Compound; Symmetry; Functional; Result
ScTiNb; P4/nmm, #129; r2SCAN; "single-crystal elastic constant C11 149 GPa; single-crystal elastic constant C12 44.8 GPa; single-crystal elastic constant C13 70.7 GPa; single-crystal elastic constant C33 113 GPa; single-crystal elastic constant C44 38.6 GPa; single-crystal elastic constant C66 45.0 GPa"
Rb3La3PuSe8; R-3m, #166; r²SCAN+rVV10; Pu spin moment magnitude (with SOC) 3.98 Bohr magnetons